Simulation summary

HCHO_ad on the ruthenium (0001) facet already bearing Cp ligands at a surface density of 1.9 nm⁻², simulation cell of 1.59 nm² in the surface plane / rev-vdW-DF2 (remark: this method missed its lab check on clean surfaces) / ΔE_ads (negative for stable adsorption): -1.42 eV
acetylacetone (enol) adsorbed on α-cristobalite SiO2(101) with 4.9 Cl per nm², coverage 0.61 per nm², intact / rev-vdW-DF2//r2SCAN+rVV10 (remark: not checked against measurements) / binding energy to the surface (negative if bound): -0.39 eV
SiH3Cl adsorbed on a CoSi(100) surface terminated by cobalt and silicon and already carrying 1.9 cyclopentadienyl ligands per square nanometer, simulation cell of 1.56 nm² in the surface plane / optB88-vdW//rev-vdW-DF2 (remark: the same calculation in rev-vdW-DF2 missed its lab check on clean surfaces; it may split as it lands) / ΔE_ads (negative for stable adsorption): -1.63 eV
adsorbed CF on a bare monoclinic ZrO2 (-111) surface, undissociated, 0.75 molecules/nm² / r2SCAN+rVV10 (remark: not checked against measurements; at best metastable, as a reacted form is lower in r2SCAN+rVV10; a bond of the surface opens) / binding energy to the surface (negative if bound): -2.62 eV